DFT results

1. rhombohedral ScIn3S6 (#148), under biaxial strain of +1% in the (10-10) plane, other dimensions fixed: PBEsol total energy per atom referenced to zero strain 2.200 meV atom⁻¹, average in-plane normal stress (+ tensile, − compressive) 1.702 GPa
2. tetragonal CdZn4O5 (#139), under biaxial strain of -1% in the (001) plane: MACE-MPA-0 (machine-learned potential) total energy per atom referenced to zero strain 1.251 meV atom⁻¹, average in-plane normal stress (+ tensile, − compressive) -1.897 GPa
3. monoclinic Na2VS2F (#12), shear strain of +2.25% between the [010] and [100] directions: HSE06 total energy per atom referenced to zero strain 1.001 meV atom⁻¹, shear stress τ 0.866 GPa
4. tetragonal SnGeSi6 (#82), under biaxial strain of -1.2% in the (100) plane: PBEsol total energy per atom referenced to zero strain 2.981 meV atom⁻¹, average in-plane normal stress (+ tensile, − compressive) -1.813 GPa